When an O atom (neighbours Ga at 1.78 Å (which has 4 O), In at 1.98 Å (4 O); 3.89 Å from the defect) at an O vacancy (charge +2; the missing O was bonded to 3 In and 1 Zn; nearest metals In at 2.2 Å, In at 2.4 Å, In at 2.8 Å, In at 3.3 Å and Zn at 3.5 Å) in low-density amorphous InGaZnO4 (5.53 g/cm³) is calculated with r2SCAN meta-GGA (remark: such values missed their lab check; a learned potential made the glass; includes a lasting rearrangement of the glass), the ¹⁷O quadrupolar coupling constant C_Q is -5.66 MHz and the quadrupolar asymmetry parameter η_Q is 0.76.